At the DFT-r2SCAN level, a Ga atom (bonded to 5 O; 3.57 Å from the defect) at interstitial H (charge -1; as H on metal; nearest metals In at 1.8 Å, Ga at 2.3 Å, Ga at 2.5 Å, In at 3.0 Å and In at 3.1 Å) in amorphous ternary oxide containing indium and gallium in a mole ratio of 1 to 2 (remark: not checked against measurements; a learned potential made the glass; usually not the lowest form at this charge; without the cell's charged background, about 0.2 eV higher per unit of positive charge; with the core hole its sign may differ) shows an initial-state Ga 1s binding-energy shift (relative to its element's mean in the defect-free film) of -0.17 eV and an initial-state Ga 1s binding-energy shift (relative to the same atom without the defect) of -0.04 eV. According to DFT-HSE06, Si on C's site near the interface of nitrided SiO2 on the polar faces of 4H-SiC (0.4 Å into the 4H-SiC from interface 2, the C face, (000-1), of 4H-SiC against nitrided SiO2, at a site bonded to 1 O + 3 Si) (remark: one site in one model; includes a wider rearrangement of the stack; not converged with the cell's size; this method missed its lab check) has an effective correlation energy U (charge +1) of 0.30 eV. According to DFT-r2SCAN, an O atom (bonded to 2 Ga and 2 Zn; 2.95 Å from the defect) at an O vacancy (charge 0; the missing O was bonded to 3 Ga; nearest metals Ga at 1.4 Å, Ga at 1.6 Å, Ga at 2.0 Å, Ga at 2.8 Å and Zn at 3.1 Å) in amorphous ternary oxide containing gallium and zinc in a mole ratio of 5 to 1 (remark: such values missed their lab check; a learned potential made the glass; the sign means little, as η is near 1) has a quadrupole coupling C_Q of ¹⁷O of 2.92 MHz and a field-gradient asymmetry η of 0.92. According to ωB97M-V//r²SCAN+rVV10, the reaction O-H* + O-ZrBr3* → (O)2ZrBr2* + HBr (later ligand exchange; following O-H* + ZrBr4 → O-ZrBr3* + HBr; the grafted Zr is bonded to two O and one OH of the surface) on hydroxylated monoclinic ZrO2(-111), with 4.5 bridging OH per nm² (1.33 nm² cell) (remark: not checked against measurements; may be largely strain; the initial surface has a lower form) has a reaction energy (to the separated products) of 2.05 eV and a reaction energy (to the adsorbed products, before desorption) of 1.45 eV. According to r²SCAN ΔSCF on r²SCAN+rVV10 geometries, a surface O atom (bonded to 3 Hf, and to O of the adsorbate; 1.7 Å below the adsorbate-free surface's top heavy atom) beside adsorbed atomic O on hydroxylated m-HfO₂(1̄11) surface with terminal OH, bridging OH and H₂O coverages of 2.3, 2.3 and 2.3 nm⁻² (surface coverage 0.76 nm⁻²) (remark: its lab check passed, but had no case like this; less sure, as electrons probably drifted into a level that the hole pulls down) has a core-level O 1s binding energy (from the vacuum level of the adsorbate-free surface, calibrated to one measured line) of 537.25 eV, a core-level O 1s binding-energy shift (relative to the substrate's own line) of 2.51 eV and a final-state (screening) part of the O 1s shift (relative to the substrate's own line) of 0.33 eV. According to HSE06 ΔSCF on r²SCAN+rVV10 geometries, a surface N atom (bonded to 3 Al, and to Si of the adsorbate; 0.1 Å above the adsorbate-free surface's top heavy atom) beside the adsorbed product of the step SiH3(NiPr2) → SiH3* + NiPr2* on bare AlN(10-10) (coverage 1.08 per nm²) (remark: its lab check passed, but had no case like this; the product may have lower forms) has a core-level N 1s binding energy (from the vacuum level of the adsorbate-free surface, calibrated to one measured line) of 402.17 eV and a core-level N 1s binding-energy shift (relative to the substrate's own line) of 1.05 eV. At the PBEsol ΔSCF on r²SCAN+rVV10 geometries level, a C atom (bonded to 2 H and 2 C) of intact adsorbed Si(nPr)Cl3 on clean W(110) (surface coverage 0.88 nm⁻²) (remark: not checked against measurements; at best metastable, as a reacted form is lower) shows a core-level C 1s binding-energy shift (relative to C bonded to 2 H and 2 C in gaseous Si(nPr)Cl3, after adding the adsorbate-free surface's work function) of -0.99 eV. According to PBEsol ΔSCF on r²SCAN+rVV10 geometries, a C atom (in C5MoO5; bonded to O and Mo) of reacted Mo(CO)6 (split into C5MoO5 (on Pd) and CO (on Pd)) on clean Pd(111) (surface coverage 0.95 nm⁻²) (remark: not checked against measurements; other products may be lower; a charge-transfer final state, so the main line may lie higher) has a core-level C 1s binding-energy shift (relative to C bonded to O and Mo in gaseous hexacarbonylmolybdenum, after adding the adsorbate-free surface's work function) of -2.40 eV. According to DFT-r2SCAN, one Cl atom captured by the Ru monovacancy in RuO₂ (P4₂/mnm, tetragonal) (Cl in 1-fold O coordination) (remark: not checked against measurements; run without spin, though r2SCAN would give the crystal moments) has a binding energy of interstitial Cl to the vacancy (positive if they attract, without zero-point energy) of 3.23 eV and a binding energy of interstitial Cl to the vacancy (positive if they attract, with zero-point energy) of 3.24 eV. According to DFT-HSE06, a single oxygen vacancy near the interface between (100)-oriented orthorhombic HfO₂ and the amorphous Al₂O₃ beneath it (depth 4.6 Å in o-HfO₂ (from interface 2), 3-fold Hf-coordinated site) (remark: one site in one model; a metastable level; this method missed its lab check) has a vertical level above valence band of orthorhombic HfO2 (charge 0 to -1) of 6.18 eV, a relaxation energy after the vertical transition (charge 0 to -1) of 0.71 eV, a vertical level above valence band of orthorhombic HfO2 (charge -1 to 0) of 4.53 eV, a relaxation energy after the vertical transition (charge -1 to 0) of 0.94 eV and a mass-weighted displacement ΔQ between the charge states (0/-1) of 3.3 amu^½ Å. According to RPBE//rev-vdW-DF2, *CH₂ → *CH + *H over Rh(100) has an activation barrier from the adsorbed reactant of 0.03 eV. At the LAK on r²SCAN geometries level, 4H-SiC (space group P6₃mc) with 1.56% of the C atoms replaced by Bi (7.6×10²⁰ cm⁻³) (neutral dopant in a periodic supercell, hexagonal site with 4 Si neighbors, undoped r2SCAN lattice parameters, 3m site symmetry, without SOC) (remark: not checked against measurements; another form is close in energy, and other methods may prefer it; its carriers are neither clearly free nor bound; the conduction band edge is ill-defined) shows a shift on doping of the lowest level into which the conduction band edge splits of -0.558 eV, a spectral weight of the lowest level into which the conduction band edge splits of 19 %, a shift on doping of the second-lowest level into which the conduction band edge splits of -0.150 eV, a spectral weight of the second-lowest level into which the conduction band edge splits of 11 %, a shift on doping of the third-lowest level into which the conduction band edge splits of 0.019 eV and a spectral weight of the third-lowest level into which the conduction band edge splits of 63 %. According to r²SCAN+rVV10, the band of the O-H stretch of weakly hydrogen-bonded OH bonded to Si (the higher in wavenumber of 2 such; one mode per cell) at the reacting site before the step O-HfI3* + H2S → O-HfI2(SH)* + HI (earlier: HfI4 binds at O-H and loses I as HI) on alpha-cristobalite SiO₂ (101) surface carrying 4.9 × 10¹⁴ single silanols/cm² (1.6 nm² supercell) (remark: such values missed their lab check in r2SCAN+rVV10) has a harmonic wavenumber of 3782 cm-1 and a harmonic wavenumber with D in place of H of 2755 cm-1. According to PBEsol ΔSCF on r²SCAN+rVV10 geometries, a surface Ta atom (bonded to 3 N, and to 2 O and C of the adsorbate; 0.1 Å above the adsorbate-free surface's top heavy atom) beside reacted HCOOH (split into CH2O (on Ta) and O (on Ta)) on bare θ-TaN(0001), ending in Ta (surface coverage 1.12 nm⁻²) (remark: its lab check passed, but had no case like this; the surface is metastable, as it has a lower form; other products may be lower) has a core-level Ta 4f7/2 binding-energy shift (relative to the substrate's own line) of -0.10 eV. At the rev-vdW-DF2 level, SiClN(CH₃)₂* → N(CH₃)₂* + SiCl* on the Sc/Si-terminated ScSi(010) surface (lattice parameters c < a < b) (remark: further bonds break past the saddle) shows a zero-point correction to the forward barrier of -0.04 eV. At the DFT-HSE06 level, Ga on Al's site next to a vacancy of O in θ-Al2O3 (C2/m) (in its lowest form at each charge) (remark: not checked against measurements) shows a relaxation volume (charge -1, Fermi level at the valence band top) of 2.8 Å³ and a relaxation volume (charge -1, Fermi level at the conduction band bottom) of -4.5 Å³. At the BEEF-vdW on rev-vdW-DF2 geometries level, an ordered monolayer of the phosphonic acid C4H11O3P (R-PO(OH)2 → RPO3H* + ½ H2, R = butyl) on bare WC(0001), ending in W (remark: not checked against measurements; a small difference, which magnifies errors) shows a reaction energy per added molecule (on going from 3.42 to 3.90 per nm², negative if favourable) of -3.1 eV and a reaction energy per added molecule (on going from 3.90 to 4.55 per nm², negative if favourable) of -3.3 eV. At the HSE06+D3(BJ)//r²SCAN+rVV10 level, a single Co atom adsorbed on the H-passivated Ge(100)-2×1 surface with one H per dimer atom (surface reaction allowed) (remark: the same calculation in r2SCAN+rVV10 missed its lab check; an atom lies within the surface; it reacts with the surface, and a lower structure may well be missing) shows a binding energy against the free atom (positive if bound) of 1.78 eV. At the HSE06 on r²SCAN+rVV10 geometries level, the P21/c monoclinic phase of Hf₀.₅Zr₀.₅O₂ with Tm dopants at 18.8% of cation sites and charge-neutralizing O vacancies at 4.69% of sites (cell and ions relaxed to zero stress, single Hf₁₃Zr₁₃Tm₆O₆₁ SQS cell) (remark: not checked against measurements; 4f levels left out) shows a calculated band gap (counting any defect levels) of 5.2 eV. At the B3LYP-D4/C-PCM level, the third transition state in the aqueous cleavage of the Ge-Ge bond of Ge(OGeH3)3-GeH3 (a cluster model of germanium under its native oxide) by F⁻ (3 further explicit waters, etchant at 1 mol/L, associative path; at this point: Ge-O forms) (remark: the vibrations don't confirm a saddle) shows a Ge-Ge distance (bond to the leaving group) of 5.397 Å, a magnitude of the imaginary frequency of 28 cm-1, a Ge-O distance (forming bond) of 3.291 Å and an angle between the forming bond and the bond to the leaving group of 38 degrees. According to DFT-HSE06, cobalt atom replacing zirconium in a free-standing 1T-ZrSe₂ monolayer (remark: depends on the cell's size; a hybrid suits the metal reservoir poorly; a lower bound, as the guest's own compounds aren't counted; not checked against measurements) has a formation energy when neutral (Zr-rich, with Co from hcp Co) of 4.72 eV and a formation energy when neutral (Se-rich, with Co from hcp Co) of 0.01 eV. At the PBEsol on rescaled r²SCAN geometries (VASP) level, Ca replacing B at the coherent twin interface with (111) twin plane in BP (F4̄3m, cubic) (twinned by rotation, not reflection, net charge -1) (remark: not checked against measurements; uncertain by about 0.005 eV from the potential step across the fault) shows a segregation energy (on the site nearest the fault plane, negative if bound, from the side of the polar fault on which the guest's energy is lower) of 0.008 eV and a segregation energy (on the lowest site near the fault, negative if bound, from the side of the polar fault on which the guest's energy is lower) of -0.495 eV. At the binary-encounter-Bethe (BEB) theory on G0W0 levels//ωB97X-D3(BJ) level, gaseous Al(CF3)Cl (name: chloro(trifluoromethyl)aluminium) (remark: not checked against measurements) shows an electron energy at the peak of the ionization cross section of 86 eV. At the DFT-HSE06 level, a Sc–N defect pair (Sc_Hf–N_O) in ordered Hf₀.₅Zr₀.₅O₂ (Pc, monoclinic) (polar orthorhombic phase, Hf and Zr in alternate (001) planes, charge +3, spin 1/2, on the O site with 2 Hf and 1 Zr at a mean 2.11 Å, about C1 symmetry, nucleus: O with 1 N at 1.34 Å, 1 Sc at 2.14 Å, 1 Zr at 2.37 Å and 1 Hf at 2.85 Å, 1.34 Å from the atom with the most spin) shows a principal ¹⁷O hyperfine value (smallest in size) of 14.3 MHz, a principal ¹⁷O hyperfine value (middle in size) of 16.7 MHz, a principal ¹⁷O hyperfine value (largest in size) of -91.4 MHz and a core-polarization part of the isotropic ¹⁷O hyperfine coupling of 27.8 MHz. According to rev-vdW-DF2, Ta(NtBu)(NEt2)3 adsorbed on bare Ti(0001) (coverage 0.64 per nm², reacted: split into TaC16H36N4 (on Ti) and 3 × H (on Ti), 4 C-H bonds opened and 1 Ta-H bond formed) (remark: the same calculation in r2SCAN+rVV10 missed its lab check; other products may be lower) has a reactive adsorption energy from the gas (negative if exothermic) of -6.49 eV. According to harmonic transition-state theory on optB88-vdW//rev-vdW-DF2, the reaction Ti(N(CH3)2)2Cl2* → Ti(N(CH3)2)2Cl* + Cl* on Si-terminated C54-TiSi2(111) precovered with 17.6 Ti per nm² (1.36 nm² surface supercell) (remark: the same calculation in rev-vdW-DF2 missed its lab check on clean surfaces' barriers; the program warned about an electronic state; an adsorbed state may be short-lived; it may split as it lands; may be too fast, as any rise to the separated fragments isn't counted) has a log10 of the forward rate constant in s⁻¹ (200 °C) of 11.1, a log10 of the forward rate constant in s⁻¹ (300 °C) of 11.5 and a log10 of the forward rate constant in s⁻¹ (400 °C) of 11.8. According to HISS + one-dimensional multiphonon theory with HSE06 coupling, Fe incorporated on the Ti sublattice (Fe_Ti) in anatase TiO₂ (total spin moment of 4 μB in the 0 charge state and 5 μB in the -1 charge state) (remark: other routes probably dominate; depends on where the coupling is taken; such values missed their lab check badly, and real capture can be far faster) has a direct multiphonon capture cross-section at 300 K (electron capture at charge 0) of 1.1e-22 cm². According to r²SCAN-D4//ωB97X-D3(BJ), the vapor-phase ligand metathesis of YCl₃ with SiH₂Cl₂ giving YHCl₂ and SiHCl₃ (remark: not checked against measurements) has a transition-state enthalpy at 298 K (relative to the separated reactants, singlet path, step 1 of 2) of 33.0 kJ/mol. At the ωB97M-V/SMD//B3LYP-D4 level, the first transition state in the aqueous oxidation of the Si-C bond of Si(OSiH3)2(OH)-CH3 (a cluster model of a low-k organosilicate) by peracetic acid (3 further explicit waters, etchant at 1 mol/L, multistep oxidation; at this point: Si-O forms and 3 H transfers) shows a Si-C Wiberg bond order (bond to the leaving group) of 0.77, an intrinsic atomic orbital charge on the central Si of 1.76 e, an intrinsic atomic orbital charge on the leaving C of -0.92 e and a Si-O Wiberg bond order (forming bond) of 0.39. According to harmonic transition-state theory on r²SCAN+rVV10//rev-vdW-DF2, the step SiH₂I₂* → SiH₂I* + I* on Cp-precovered CoSi(100) (Co/Si termination, 1.9 Cp nm⁻²) (1.56 nm² surface supercell) (remark: the same calculation in rev-vdW-DF2 missed its lab check on clean surfaces' barriers; it may split as it lands; the barrier may be too high, as the path starts above the reactants' lowest state; the slab's lower magnetic state isn't used) has a log10 of the forward rate constant in s⁻¹ (200 °C) of 5.1, a log10 of the forward rate constant in s⁻¹ (300 °C) of 6.4 and a log10 of the forward rate constant in s⁻¹ (400 °C) of 7.3. According to LAK on r²SCAN geometries, an In atom (bonded to 5 O at 2.05 to 2.36 Å) in amorphous mixed oxide of indium, gallium and zinc in the atomic proportions 2:1:1 (quenched sample no. 8, free of defects) (remark: such values missed their lab check, which had only other elements; a learned potential made the glass) has a quadrupole coupling C_Q of ¹¹⁵In of 183 MHz. At the DD-RSH-CAM level, Ir on Hf's site in 1T-HfS2 (P-3m1) shows a distance from the Ir atom to its nearest neighbour, S (charge 0) of 2.40 Å, a displacement of the Ir atom from the lattice site (charge 0) of 0.00 Å, a distance from the Ir atom to its nearest neighbour, S (charge -1) of 2.43 Å and a displacement of the Ir atom from the lattice site (charge -1) of 0.02 Å.